With r²SCAN, we obtain for HfAl$_2$ intermetallic [No. 227] a volume per atom of 17 Å³/atom. With r²SCAN+rVV10, we obtain for the (311) surface of Cs6KBi3F20 [Fmm2] (remark: may be polar) an E$_{surf}$ of 0.2 J/m^2.